Simulation summary

Calculations on rhombohedral CdO6Sn2Zn (R3) (under biaxial strain of -0.75% in the (10-10) plane) with DFT-PBEsol yield an energy relative to the unstrained cell of 1.113 meV/atom and a mean in-plane stress, positive in tension of -1.649 GPa.
With Tersoff (force field), we obtain for monoclinic Ge3Si5 (Cm) (uniaxial strain ε = -0.75% along [100]) an energy relative to the unstrained cell of 0.590 meV/atom and a uniaxial stress, positive in tension of -1.203 GPa.
With DFT-PBEsol, we obtain for NaBaBi (P-62m) (+1.5% biaxial strain in the (0001) plane) an energy relative to the unstrained cell of 2.084 meV/atom and a mean in-plane stress, positive in tension of 0.665 GPa.
With PET-MAD-S 1.6 (machine-learned potential), we obtain for hexagonal molybdenum monophosphide (P-6m2) (under biaxial strain of -1.6% in the (0001) plane) an energy relative to the unstrained cell of 8.134 meV/atom and a mean in-plane stress, positive in tension of -5.653 GPa.
Calculations on wurtzite magnesia (under +1.12% shear between [1-100] and [11-20]) with PET-OMAD-S (machine-learned potential) yield an energy relative to the unstrained cell of 0.198 meV/atom and a shear stress of 0.480 GPa.
Calculations on O3-NaO2Sc (R-3m) (under biaxial strain of +1.5% in the (0001) plane) with DFT-PBEsol yield an energy relative to the unstrained cell of 4.863 meV/atom and a mean in-plane stress, positive in tension of 4.651 GPa.
Calculations on rhombohedral Co2Ni2RuSi10 (R-3m) (under biaxial strain of -1% in the (0001) plane) with SevenNet-0 (machine-learned potential) yield an energy relative to the unstrained cell of 1.027 meV/atom and a mean in-plane stress, positive in tension of -1.240 GPa.
Calculations on Na5H7Se4O18 (P-1) (+2.4% biaxial strain in the (010) plane) with DFT-PBEsol yield an energy relative to the unstrained cell of 1.682 meV/atom and a mean in-plane stress, positive in tension of 1.180 GPa.
With PET-MAD-S 1.6 (machine-learned potential), we obtain for tetragonal Te8WZr (P422) (under biaxial strain of +3.6% in the (001) plane) an energy relative to the unstrained cell of 17.80 meV/atom and a mean in-plane stress, positive in tension of 2.087 GPa.
Calculations on orthorhombic FeMnNi2 (Pmmm) (under biaxial strain of +1.6% in the (001) plane) with SevenNet-0 (machine-learned potential) (remark: not the ground state) yield an energy relative to the unstrained cell of 4.408 meV/atom and a mean in-plane stress, positive in tension of 3.720 GPa.
Calculations on tetragonal Ge2SiSn (P-4m2) (under biaxial strain of +2% in the (001) plane) with RPBE yield an energy relative to the unstrained cell of 6.336 meV/atom and a mean in-plane stress, positive in tension of 1.855 GPa.
With rigid-ion Morse (force field), we obtain for CoNiTi2O6 (R3) (+3.6% uniaxial strain along [0001]) (remark: not the ground state) an energy relative to the unstrained cell of 9.861 meV/atom and a uniaxial stress, positive in tension of 8.246 GPa.
Calculations on strontium dicarbide-I (uniaxial strain ε = +1% along [001]) with DFT-PBE yield an energy relative to the unstrained cell of 0.688 meV/atom and a uniaxial stress, positive in tension of 1.601 GPa.
With PBE+D3(BJ), we obtain for trigonal Ga2SeTe (P-3m1) (uniaxial [1-100] strain of +1.5%, laterally clamped) an energy relative to the unstrained cell of 1.324 meV/atom and a uniaxial stress, positive in tension of 1.168 GPa.
Calculations on HfCoNi2Si4 (Pm) (-1% uniaxial strain along [100]) with MACE-MPA-0 (machine-learned potential) yield an energy relative to the unstrained cell of -0.647 meV/atom and a uniaxial stress, positive in tension of 1.268 GPa.
Calculations on willemite-II trisilicon tetranitride (uniaxial strain ε = -2% along [111]) with PET-OMAD-S (machine-learned potential) yield an energy relative to the unstrained cell of 5.808 meV/atom and a uniaxial stress, positive in tension of -9.812 GPa.